crystal & symmetry & system & method & remark & result \\
\hline
PdNiGe & P4/nmm & +1% uniaxial strain along [110] & PET-OMat-S (machine-learned potential) & - & volume 13.9 Å³/atom \\
HfTiTa6Si4 (hafnium titanium tantalum silicide) & Amm2 & - & PBEsol & - & energy of formation -0.65 eV/atom \\
Li2SnGeSe2S2 & Fmm2 & - & PBEsol & - & hole mass (harmonic mean over directions) 0.373 m_e \\
TaTiN2 (tantalum titanium nitride) & Pmma & - & PBEsol & - & elastic Debye temperature 691.1 K \\
SrCaAg2P2 (strontium calcium silver phosphide) & P-3m1 & - & PBEsol & - & shear modulus (Hill average) 40.29 GPa; Young's modulus (Hill average) 100.7 GPa; elastic constant C11 157.7 GPa; elastic constant C12 61.16 GPa; elastic constant C13 32.56 GPa; elastic constant C33 80.06 GPa \\
ScZrN2 (scandium zirconium nitride) & P4/mmm & - & optPBE-vdW & - & lowest optical phonon at the zone centre (negative if imaginary) 237.3 cm⁻¹ \\
MgCd2ZnSe4 (magnesium cadmium zinc selenide) & R3m & - & PBEsol & - & elastic constant C13 37.10 GPa; elastic constant C33 90.49 GPa; elastic constant C44 14.40 GPa; Poisson's ratio (Hill average) 0.355; longitudinal speed of sound in a polycrystal 3.885 km/s; transverse speed of sound in a polycrystal 1.844 km/s \\
CdZnS2 (cadmium zinc sulfide) & P-4m2 & at 0.5 GPa & HSE06 & - & computed smallest direct gap 2.586 eV \\
Ni2Ga2Al & P-3m1 & -0.5% biaxial strain in the (0001) plane & r2SCAN & - & density of states within about 0.2 eV of the Fermi level 0.241 states/eV per atom; energy relative to the unstrained cell 0.675 meV/atom; mean in-plane stress, positive in tension -1.654 GPa \\
vanadia & P-1 & under uniaxial strain of +1% in the [100] direction & rVV10 & - & energy relative to the unstrained cell 0.119 meV/atom; uniaxial stress, positive in tension 0.281 GPa \\
HfZrTa2Ge2 & I4mm & +1% uniaxial strain along [110], other dimensions held & r2SCAN & - & lowest optical phonon at the zone centre (negative if imaginary) 98.38 cm⁻¹ \\
In3Al3N5Sb & Cm & - & optB88-vdW & doubtful: it includes the strain energy of another functional's geometry & energy of formation -0.48 eV/atom \\
2H-tungsten telluride & - & - & BEEF-vdW & - & volume 27.0 Å³/atom \\
intermetallic SrPtAl3 & I4mm & - & r2SCAN & - & density of states within about 0.2 eV of the Fermi level 0.414 states/eV per atom; Drude plasma energy (mean over directions) 5.367 eV; Drude plasma energy (in the basal plane) 5.479 eV; Drude plasma energy (along c) 5.138 eV; resistivity times mean free path, ρλ (mean over directions) 13.40 10⁻¹⁶ Ω m²; resistivity times mean free path, ρλ (in the basal plane) 12.44 10⁻¹⁶ Ω m² \\
Zr2AuCu & Cmmm & - & r2SCAN+rVV10 & - & volume 18.3 Å³/atom \\
Pb4CdTe5 (lead cadmium telluride) & I4/mmm & - & PBEsol & - & energy of formation -0.34 eV/atom \\